compound & space group & method & remark & result \\
\hline
Al$_3$Ru$_4$W & I4/mmm & DFT-HSE06 & - & DOS within ~0.4 eV of E$_F$ 0.216 states/eV per atom \\
Mo$_3$VTa$_8$ & I4mm & optB88-vdW & doubtful: it includes the strain energy of another functional's geometry & ΔE$_{mix}$ vs. P4/mmm Ta$_2$Mo and P4/mmm Ta$_2$V 0.600 meV atom⁻¹ \\